Computed values

- 4H-SiC [P6_3mc, #186], complex of Si on the C site and an interstitial O atom, 4H polytype, charge -1, spin 1/2, on the hexagonal site of C, about Cs symmetry, nucleus: C with 4 Si at 1.88 to 1.89 Å, 3.22 Å from the atom with the most spin: DFT-HSE06 (remark: this charge is never the stable one) ¹³C Fermi contact term a 30.7 MHz, ¹³C anisotropic hyperfine parameter b (A∥ = a + 2b) 4.19 MHz, spin density integrated over the atom's Voronoi cell 0.047 electrons, integrated s spin density inside the atomic PAW sphere 0.005 electrons, p-orbital spin population in the atom's PAW sphere 0.021 electrons
- diamond (C), substitutional Pd atom, charge -2, spin 1, about C3v symmetry, nucleus: C with 4 C at 1.47 to 1.56 Å, 2.66 Å from the atom with the most spin, mean of 3 alike: r2SCAN on HSE06 geometries (remark: in a test radical the isotropic part was over 25% off the all-electron value) ¹³C Fermi contact term a -5.97 MHz, ¹³C anisotropic hyperfine parameter b (A∥ = a + 2b) 0.49 MHz